Calculated properties

crystal  symmetry  system  functional  result  expt.
tetragonal SrGaAlS4  P4/nbm  -  PET-MAD-S 1.6 (machine-learned potential)  volume 23.5 Å³ per atom  -
rhombohedral Mg2GaBiO6  R3  -4.5% biaxial strain in the (10-10) plane  DFT-r2SCAN  lowest optical phonon at the zone centre (negative if imaginary) 182.2 cm⁻¹; mean electronic relative permittivity 4.468; long-wavelength refractive index (mean over directions) 2.114  -
AgMg3Zn2  Amm2  -  MACE-MPA-0 (machine-learned potential)  formation energy -0.10 eV per atom  -
tetragonal W5TaAl2  P-4m2  -  optB88-vdW  computed band gap 0.00 eV  -
orthorhombic KTaO3  Cmmm  -  DFT-HSE06  lattice constant a 5.856 Å; lattice constant b 11.61 Å; lattice constant c 3.938 Å; density 6.649 g/cm³; mean distance to the nearest neighbour 2.129 Å  KTaO3 (perovskite type, Pm-3m): density = 7.013 g/cm³ (X-ray cell volume)
orthorhombic NiGe  Pnma  -1% biaxial strain in the (001) plane  WC  density of states within about 0.2 eV of the Fermi level 0.344 states/eV per atom; energy relative to the unstrained cell 2.240 meV/atom; mean in-plane stress, positive in tension -2.379 GPa  -
Zn2SSe  P-4m2  +2.4% biaxial strain in the (001) plane  DFT-r2SCAN  computed smallest direct gap 2.071 eV  -
trigonal In2Ga5AlAs8  P3m1  on the lattice of In2Ga5AlP8  DFT-HSE06  computed smallest direct gap 1.064 eV  -
tetragonal MoPt3Zn2  P4/mmm  -  r2SCAN+SOC  volume 14.5 Å³ per atom  -
tetragonal SiGe  P-4m2  +3% uniaxial strain along [100], other dimensions held  HSE12s  computed band gap 0.76 eV  Si0.5Ge0.5 (alloy, amorphous): optical gap = 1.45 eV (film, hydrogenated a-Si,Ge:H, about 50 at.% Ge, glow discharge, Tauc plot)
trigonal Ge4TeSe7  P3m1  -  DFT-PBEsol  formation energy -0.12 eV per atom  -
hexagonal La2S2HF  P-6m2  -  DFT-PBEsol  electron effective mass 0.43 electron masses  -
tetragonal RbCdPO4  I-4  -  MACE-MPA-0+D3(BJ) (machine-learned potential)  volume 19.2 Å³ per atom  -
trigonal MgHg2Zn5Te8  P3m1  -  PET-OMAD-S+D3(BJ) (machine-learned potential)  lowest optical phonon at the zone centre (negative if imaginary) 14.33 cm⁻¹  -
CdHgS2  Pmc21  -  SCAN+rVV10  volume 25.3 Å³ per atom  -
monoclinic K2HSCl  P2_1/m  -  PET-MAD-S 1.6 (machine-learned potential)  formation energy -1.44 eV per atom  -